Simulation summary

Crystal; Symmetry; Method; Remark; Mixing energy relative to Ge2N2O and Si2N2O in the Cmc21 structure [meV/atom]
SiGe3N4O2; P1, No. 1; DFT-LDA; doubtful: it includes the strain energy of another functional's geometry; -0.276
Si3GeN4O2; P1, No. 1; MACE-MPA-0+D3(BJ) (machine-learned potential); -; 2.365